Q: What does PET-MAD, on structures that it relaxed and DFT didn't give for the (001) facet of LaGe (lanthanum monogermanide) (Pnma) (remark: on (001), N next to La, H to Ge and La)?
A: The barrier to splitting adsorbed NH3 by a learned potential, which relaxed the structures is 0.54 eV, the transition-state energy for splitting NH3 by a learned potential, which relaxed the structures is -0.309 eV and the energy of NH3's fragments side by side by a learned potential, which relaxed the structures is -1.38 eV.

Q: What does PET-MAD, on structures that it relaxed and DFT didn't give for the (010) facet of MnFeSi₂ (P2₁) (remark: on the MnSi side of (010), nearest to Mn)?
A: The barrier to splitting adsorbed NH3 by a learned potential, which relaxed the structures is 1.34 eV and the transition-state energy for splitting NH3 by a learned potential, which relaxed the structures is -0.07 eV.